Crystal, Case, Functional, Remark, Zr 3d XPS binding energy difference (solid vs. Fermi level minus gas-phase ZrF4 vs. vacuum level) [eV]
amorphous ZrO2 sandwiched between two Pt(111) electrodes, Zr atom (bonded to 6 O at 2.06 to 2.14 Å; 5.0 Å into the amorphous ZrO2 from the electrode's outer plane) in a stack, LAK ΔSCF on r2SCAN geometries, atoms' shifts narrowly missed their lab check; one small model of the interface; the oxide's binding energies are probably too high, -9.83
orthorhombic Hf0.5Zr0.5O2 sandwiched between two TiN(111) electrodes, Zr atom (bonded to 4 O at 2.19 to 2.31 Å and 1 Ti at 2.97 Å; 2.5 Å into the orthorhombic Hf0.5Zr0.5O2 from the electrode's outer plane that the polarization points towards) in a stack, r2SCAN ΔSCF, "atoms' shifts narrowly missed their lab check; one small model of the interface; the stack's own moments are left out; a final state screened by an electron from the metal, up to 1 eV under the poorly screened one; the oxide's binding energies are probably too high", -11.39
(010)-oriented monoclinic ZrO2 between two (001)-oriented TiN electrodes with O added at an areal density of 5.5 nm⁻², Zr atom (bonded to 8 O at 2.00 to 2.63 Å; bonded to the added O; 3.4 Å into the monoclinic ZrO2(010) from the electrode's outer plane) at interstitial O (1.8 Å into the monoclinic ZrO2(010) from the electrode's outer plane) in a stack, PBEsol ΔSCF on r2SCAN geometries, atoms' shifts narrowly missed their lab check; one small model of the interface; includes a wider rearrangement of the stack; the oxide's binding energies are probably too high, -9.08
W(001)/Hf0.5Zr0.5O2 (orthorhombic)/W(001) + 6.0 O/nm², Zr atom (bonded to 7 O at 2.04 to 2.33 Å; 3.1 Å into the orthorhombic Hf0.5Zr0.5O2 from the electrode's outer plane that the polarization points towards) in a stack, LAK ΔSCF on r2SCAN geometries, "atoms' shifts narrowly missed their lab check; one small model of the interface; the stack has a lower, rebuilt form; a final state screened by an electron from the metal, up to 1 eV under the poorly screened one; the oxide's binding energies are probably too high", -9.19